Computed values

At the DFT-r2SCAN level, Ba$_4$RuSi (P4/nmm) shows a formation energy per atom of -0.32 eV atom⁻¹.

At the rev-vdW-DF2 level, KBi(CO3)2 (P21) shows a formation energy per atom of -1.61 eV atom⁻¹.